Simulation summary

monoclinic hafnium oxide, P_O center, on the O site with 3 Hf neighbours at a mean 2.08 Å, net spin 0 μB at charge +1 and 1 μB at charge 0 | HSE06 + one-dimensional multiphonon theory (remark: it has rearranged away from the named sites; a lower electronic state was found; one charge is never the lowest (negative U); the carrier changes its orbital on the way; from an extrapolated curve; near or past the s-wave limit, so it only shows fast capture; such values missed their lab check badly, and real capture can be far faster) | direct multiphonon electron capture cross-section at 300 K, charge state +1 1.9e-13 cm² | direct multiphonon electron capture cross-section at 150 K, charge state +1 4.1e-13 cm² | direct multiphonon electron capture cross-section at 450 K, charge state +1 1.2e-13 cm² | direct multiphonon electron capture coefficient at 300 K for the defect in charge state +1 1.8e-06 cm³/s | thermal activation energy of σ_n near 300 K, electron capture at q = +1 -0.03 eV
4H-silicon carbide, N_i center, net spin 1 μB at charge 0 and 0 μB at charge -1, in a metastable form at charge 0 | DD-r2SCAN + one-dimensional multiphonon theory with HSE06 coupling (remark: the carrier changes its orbital on the way; the carrier moves to other atoms on the way, and a lower barrier may exist; other routes probably dominate; depends on where the coupling is taken; such values missed their lab check badly, and real capture can be far faster) | direct MPE hole capture cross section at 300 K (initial charge -1) 2.9e-18 cm²